DFT results

1. hexagonal GaInAl₂S₆ (space group P-6m2), using the Sc₂InGaS₆ cell parameters: r2SCAN meta-GGA average distance from each atom to its closest neighbor 2.503 Å, mean bond length between the Al site and its 6 nearest neighbours 2.628 Å
2. CdI₂, 2D form: r2SCAN meta-GGA average distance from each atom to its closest neighbor 2.816 Å, geometric thickness (center to center of the outermost atoms) 3.496 Å, a-axis length 4.417 Å, mean bond length between the Cd site and its 4 nearest neighbours 2.816 Å